Calculated properties

formula & space group & method & result \\
\hline
Y$_2$MoRu$_5$B$_2$ & P4/mbm & DFT-r2SCAN & worst-axis ρ$_{0λ}$ 23.6 ×10⁻¹⁶ Ω m² \\
Ni$_5$CrO$_4$(BO$_3$)$_2$ & Pmc2$_1$ & r2SCAN+U & worst-axis ρ$_{0λ}$ 914 ×10⁻¹⁶ Ω m²; current spin polarisation P 100 % \\
La$_2$IrB$_{10}$ & Pbam & DFT-r2SCAN & worst-axis ρ$_{0λ}$ 33.6 ×10⁻¹⁶ Ω m² \\
WPt2 & I4/mmm & DFT-r2SCAN & worst-axis ρ$_{0λ}$ 15.0 ×10⁻¹⁶ Ω m² \\
LaFe$_2$Si & R$\bar{3}$m & DFT-r2SCAN & worst-axis ρ$_{0λ}$ 110 ×10⁻¹⁶ Ω m² \\
La2Cu3Ge5 & Ibam & DFT-r2SCAN & worst-axis ρ$_{0λ}$ 36.3 ×10⁻¹⁶ Ω m² \\
Zr$_2$NiSi$_3$ & Fmmm & DFT-r2SCAN & worst-axis ρ$_{0λ}$ 56.7 ×10⁻¹⁶ Ω m² \\
SrIrAl$_2$ & Cmcm & DFT-r2SCAN & worst-axis ρ$_{0λ}$ 69.1 ×10⁻¹⁶ Ω m² \\
La$_3$NbSb$_5$ & P6$_3$/mcm & r2SCAN+rVV10 & worst-axis ρ$_{0λ}$ 52.2 ×10⁻¹⁶ Ω m² \\
CoNiZn$_4$ & Cmmm & DFT-r2SCAN & worst-axis ρ$_{0λ}$ 25.9 ×10⁻¹⁶ Ω m² \\
Sc$_5$CoPd$_2$ & Pbam & DFT-r2SCAN & worst-axis ρ$_{0λ}$ 44.6 ×10⁻¹⁶ Ω m² \\
PtIn$_3$Ga$_3$Ge$_2$ & P$\bar{6}$2m & DFT-r2SCAN & worst-axis ρ$_{0λ}$ 13.9 ×10⁻¹⁶ Ω m² \\
Fe$_6$CoPd & R$\bar{3}$m & DFT-r2SCAN & worst-axis ρ$_{0λ}$ 14.3 ×10⁻¹⁶ Ω m²; current spin polarisation P 88 % \\
CaYMg2 & P4/mmm & DFT-r2SCAN & worst-axis ρ$_{0λ}$ 19.1 ×10⁻¹⁶ Ω m²; current spin polarisation P -13 % \\
Fe3Zn2 & P-1 & DFT-r2SCAN & worst-axis ρ$_{0λ}$ 13.1 ×10⁻¹⁶ Ω m²; current spin polarisation P 83 % \\
V$_2$Co$_2$Rh & P4/mbm & DFT-r2SCAN & worst-axis ρ$_{0λ}$ 20.4 ×10⁻¹⁶ Ω m² \\